First-principles data

We ran rVV10 on Hg₂Zn₃S₅(11-20) [#160] (t_film = 7.8 Å) and found that its electron affinity is 4.51 eV.
When TaSnSe4 [P2/m] is calculated with DFT-LDA, the volume is 23.6 Å³/atom.
As measured, Fe2MnO4 (Fd-3m) has a formation enthalpy of -293.5 kcal/mol, or -1.818 eV/atom (spinel, 298 K, galvanic cell EMF). When jacobsite (Fe₂MnO₄) is calculated with r²SCAN (remark: not the ground state; doubtful: it includes the strain energy of another functional's geometry), the formation energy is -1.65 eV/atom.
We ran GGA-PBE on the neutral point defect V_Ga (site 2 of 5) in InGa₅N₆ [#156] (36 atoms per supercell) and found that its mean outward shift of the defect site's first shell of neighbours is 0.240 Å and its largest shift of a host atom is 0.332 Å.
When TiTaNbC₃(010) [#44] (t_film = 4.4 Å) is calculated with GGA-PBE, the work function is 3.45 eV.
When the point defect Al_Mg in MgAg₆Zn [#123] (1 out of 4) is calculated with r²SCAN, the substitution energy is 0.35 eV.
We ran DFT-LDA on YAlO₃(11-20) [#167] (t_film = 5.3 Å) and found that its electron affinity is 2.55 eV.
When Ti₄NbN₅ [#71] is calculated with GGA-PBE, the lattice constant a is 3.027 Å, the lattice constant b is 4.290 Å and the lattice constant c is 15.17 Å.
We ran DFT-LDA on CaCo₂P₂ [#139] and found that its net magnetic moment is 0.23 μB/atom.
When Rb2B2SeS5 [P21] is calculated with DFT-LDA, the hole mass (harmonic mean over directions) is 1.100 m_e and the energy of mixing from RbBSe3 and RbBS3 in the P21/c structure is -6.063 meV/atom.
When Mg₃P₂(11-20) [#164] (t_film = 6.2 Å) is calculated with LAK (remark: doubtful: it includes the strain energy of another functional's geometry), the surface energy is 0.96 J/m2.
We ran SevenNet-0 (machine-learned potential) on the neutral point defect V_P (site 5 of 5) in In₂Ga₂AlP₅ [#8] (supercell size: 30 atoms, reference: pure elements) and found that its formation energy is 2.31 eV.